Computed values

When a vacuum-separated ZrO2 (101) slab containing 8 cation planes and constructed from the non-centrosymmetric orthorhombic structure (space group Pca2_1) (unpassivated film, in-plane lattice biaxially strained by +3%, c is the polar axis) is calculated with HSE06 on r2SCAN+rVV10 geometries (remark: not checked against measurements; it may have no barrier to the lower form; only metastable), the vacuum level offset ΔE_vac (positive polar face minus negative polar face) is -0.97 eV.
When a vacuum-separated Hf0.5Zr0.5O2 (011) slab containing 8 cation planes and constructed from the non-centrosymmetric orthorhombic structure (space group Pca2_1) (polar axis c, Hf and Zr in alternate planes, with 1 × (O replaced by N on the positive face and H⁺ added on the negative face) per 37 Å² cell) is calculated with LDA on r2SCAN+rVV10 geometries (remark: not checked against measurements; sensitive to the arrangement of H), the vacuum level offset ΔE_vac (positive polar face minus negative polar face) is 0.26 eV.
When a vacuum-separated HfO2 (001) slab containing 6 cation planes and constructed from the non-centrosymmetric orthorhombic structure (space group Pca2_1) (polar c axis, F⁻ adsorption on the positive face and H⁺ adsorption on the negative face, 1 of each per 26 Å² surface cell) is calculated with PBEsol on r2SCAN+rVV10 geometries (remark: not checked against measurements; sensitive to the arrangement of H), the vacuum level offset ΔE_vac (positive polar face minus negative polar face) is -0.06 eV.